DFT results

crystal & symmetry & method & result \\
\hline
Al$_{3}$P$_{2}$As & #119 & GGA-PBE & elastic constant C$_{13}$ 56.93 GPa; elastic constant C$_{33}$ 117.3 GPa; elastic constant C$_{44}$ 57.14 GPa \\
Cd$_{4}$SeTe$_{3}$ & #115 & GGA-PBE & elastic constant C$_{13}$ 31.12 GPa; elastic constant C$_{33}$ 47.08 GPa; elastic constant C$_{44}$ 17.99 GPa; Poisson's ratio (Hill) 0.338; longitudinal wave velocity of the polycrystalline aggregate 3.182 km s⁻¹; transverse elastic wave velocity in the polycrystal 1.573 km s⁻¹ \\